Computed values

crystal	space group	case	functional	remark	result
CaLa₂PtO₆	P2₁/c, no. 14	-	r²SCAN	-	Ca RMS displacement per axis at 0 K 0.043 Å; La RMS displacement per axis at 0 K 0.034 Å; Pt RMS displacement per axis at 0 K 0.025 Å; O RMS displacement per axis at 0 K 0.059 Å
BaAgAuGeS4	C2	-	r²SCAN	signs depend on the cell's orientation	SHG coefficient d23 -26.7 pm/V; SHG coefficient d22 -10.1 pm/V; SHG coefficient d16 5.99 pm/V; SHG coefficient d14 0.38 pm/V
Te₂Se	R3m, no. 160	-	r2SCAN+rVV10 and r2SCAN	-	maximum longitudinal piezoelectric modulus e 0.95 C/m²; max. longitudinal piezo coefficient d 27.2 pC/N; maximum piezoelectric strain constant in shear 53.5 pC/N; magnitude of the hydrostatic piezoelectric coefficient d_h 13.2 pC/N; piezoelectric voltage constant g_33 maximized over crystal orientation 119 mV m/N; square of the maximum thickness-mode electromechanical coupling factor 5.2 %
MgSnTeO6	P321	-	r²SCAN	-	average on-site IFC (Mg) 126 N/m; average on-site IFC (Sn) 426 N/m; average on-site IFC (Te) 781 N/m; average on-site IFC (O) 253 N/m
Ca₆HfO₈	Fm-3m, no. 225	-	r²SCAN	-	mean CLTE (100 K) 4.4 ×10⁻⁶ K⁻¹; mean CLTE (200 K) 9.2 ×10⁻⁶ K⁻¹; mean CLTE (300 K) 11.1 ×10⁻⁶ K⁻¹; mean CLTE (400 K) 11.9 ×10⁻⁶ K⁻¹; mean CLTE (500 K) 12.3 ×10⁻⁶ K⁻¹; mean CLTE (700 K) 12.6 ×10⁻⁶ K⁻¹
CaGa2As2O7	R32	-	r²SCAN	-	frequency ω of the strongest infrared-active mode 563 cm^-1; intensity of the strongest infrared line 1684 km/mol; total integrated IR intensity 6987 km/mol; highest infrared-active longitudinal optical mode frequency 979 cm^-1
Cu₂C₃N₃H₃I₂	Cmc2₁, no. 36	-	r2SCAN + SOC	The undoped crystal's own electrons and holes change the coefficient by 10 μV/K or more up to 10¹⁹ per cm³ at 900 K, and the second set's often at heavier doping and lower temperature too. Those values hang on the gap, and on giving electrons and holes the same relaxation time. r2SCAN usually makes a gap too narrow. HSE06 gives these bands a gap of 2.00 eV	undoped thermopower S at 600 K with relaxation time inversely proportional to the DOS 466 uV/K; undoped thermopower S at 900 K with relaxation time inversely proportional to the DOS 359 uV/K
FeVO₄·H₂O	P-1, no. 2	-	r2SCAN+U	-	mean vibrational wavenumber of the Fe sublattice 238 cm^-1; mean vibrational wavenumber of the V sublattice 418 cm^-1; mean vibrational wavenumber of the O sublattice 426 cm^-1; mean vibrational wavenumber of the H sublattice 1643 cm^-1
CuSnF₆	P-1, no. 2	-	PBEsol+U	without LO-TO splitting	ω_max(Γ) 601 cm^-1
BaSrMgP₂	Cmc2₁, no. 36	-	HSE06 + SOC	-	undoped thermopower S at 900 K with relaxation time inversely proportional to the DOS -724 uV/K
DyNiSb	F-43m	electrons	r2SCAN + SOC	The undoped crystal's own electrons and holes change the coefficient by 10 μV/K or more up to 10¹⁹ per cm³ at 600 K and up to 10²⁰ at 900 K, and the second set's often at heavier doping and lower temperature too. Those values, of which some even have their sign reversed, hang on the gap, and on giving electrons and holes the same relaxation time. In the DFT code and without spin-orbit coupling, HSE06 gives these bands a gap of 0.45 eV	thermoelectric power (TEP) at 900 K with doping of 1e+18 per cubic centimetre 15 uV/K; thermoelectric power (TEP) at 900 K with doping of 1e+19 per cubic centimetre -74 uV/K; thermoelectric power (TEP) at 900 K with doping of 1e+20 per cubic centimetre -302 uV/K; thermoelectric power (TEP) at 900 K with doping of 1e+21 per cubic centimetre -148 uV/K
Be₃N₂	Ia-3, no. 206	-	r²SCAN	-	highest infrared-active longitudinal optical mode frequency 1070 cm^-1
Cs₂Mn(SO₄)F₃	P2₁/c, no. 14	-	HSE06	-	high-frequency dielectric constant 2.38; refractive index (RI) 1.54; double refraction 0.046; normal-incidence reflectivity from ε_∞ 0.045; electronic polarizability volume 15.0 Å³ per formula unit
spinel Lu₂MgSe₄	-	at 300 kelvin	r2SCAN+rVV10	-	cubic anharmonic force as a percentage of the harmonic force at classical thermal displacements 20; percent of heat-carrying phonon scattering due to four-phonon processes 11; 100 × κ_C/(κ_P + κ_C) 4
MgSi₂B₁₂	Pnma, no. 62	at 300 kelvin	r²SCAN	-	wavenumber below which modes carry 50% of the heat in a polycrystal with 100 nm grains 184 cm^-1; wavenumber below which modes carry 90% of the heat in a polycrystal with 100 nm grains 401 cm^-1
Ta₂Te₃	C2/m, no. 12	-	r²SCAN	-	ħΩ_p 1.6 eV; v_F,rms 0.29 ×10⁶ m/s; total density of states at E_F (spin up + spin down) 0.33 per eV per atom; dimensionless electron–phonon coupling (EPC) strength λ 0.49; transport EPC parameter 0.48; phonon energy at which the cumulative transport electron-phonon coupling reaches half its total 8.9 meV
CaZn₂Sb₂	P-3m1, no. 164	-	r2SCAN+rVV10	-	mean vibrational wavenumber of the Ca sublattice 150 cm^-1; mean vibrational wavenumber of the Zn sublattice 120 cm^-1; mean vibrational wavenumber of the Sb sublattice 115 cm^-1
SrY₂S₄	Pnma, no. 62	n-type carriers	r2SCAN + SOC	-	thermoelectric power (TEP) at 300 K with doping of 1e+18 per cubic centimetre -436 uV/K; thermoelectric power (TEP) at 300 K with doping of 1e+19 per cubic centimetre -243 uV/K; thermoelectric power (TEP) at 300 K with doping of 1e+20 per cubic centimetre -87 uV/K; thermoelectric power (TEP) at 300 K with doping of 1e+21 per cubic centimetre -22 uV/K
double perovskite Sr₂YRuO₆	-	-	r²SCAN	-	a-axis CTE at 300 K 14.5 ×10⁻⁶ K⁻¹; α_b (300 K) -0.5 ×10⁻⁶ K⁻¹; coefficient of thermal expansion (CTE) in the c direction at 300 K 13.5 ×10⁻⁶ K⁻¹
Ba₂NCl	R-3m, no. 166	-	r2SCAN + SOC	The undoped crystal's own electrons and holes change the coefficient by 10 μV/K or more up to 10¹⁸ per cm³ at 900 K, and the second set's often at heavier doping and lower temperature too. Those values hang on the gap, and on giving electrons and holes the same relaxation time. r2SCAN usually makes a gap too narrow. HSE06 gives these bands a gap of 1.88 eV	thermoelectric power of the undoped crystal parallel to the a axis at 600 K -674 uV/K; thermoelectric power of the undoped crystal parallel to the a axis at 900 K -520 uV/K; intrinsic Seebeck coefficient along the c axis at 600 K -859 uV/K; intrinsic Seebeck coefficient along the c axis at 900 K -656 uV/K
C12H12GdNaO12	C2221	-	r2SCAN+rVV10 and HSE06	has imaginary modes	high-frequency dielectric constant 2.53; refractive index (RI) 1.59; double refraction 0.182; normal-incidence reflectivity from ε_∞ 0.052; electronic polarizability volume 31.1 Å³ per formula unit; highest infrared-active longitudinal optical mode frequency 3723 cm^-1
Sc₅SiS₄	I4/m, no. 87	-	r²SCAN	-	ħω_ph at 50% of cumulative ρ(77 K) 21 meV
CuNb₁₃O₃₃	C2/m, no. 12	-	r²SCAN	has imaginary modes	wavenumber of the most imaginary phonon mode -130 cm^-1; highest phonon frequency ω_max 1027 cm^-1; frequency of the highest longitudinal optical (LO) mode at the Γ point 1003 cm^-1
Na₃AlP₂	Ibam, no. 72	valence-band holes	r2SCAN + SOC	-	thermoelectric power (TEP) at 600 K with doping of 1e+18 per cubic centimetre 756 uV/K; thermoelectric power (TEP) at 600 K with doping of 1e+19 per cubic centimetre 558 uV/K; thermoelectric power (TEP) at 600 K with doping of 1e+20 per cubic centimetre 360 uV/K; thermoelectric power (TEP) at 600 K with doping of 1e+21 per cubic centimetre 167 uV/K